First-principles data

InZnZr (No. 194), (11-20) face | DFT-r2SCAN | work function Φ 4.47 eV
ZrNi4Si2 (P42/mnm), (310) surface, no spin | DFT-r2SCAN | work function Φ 4.44 eV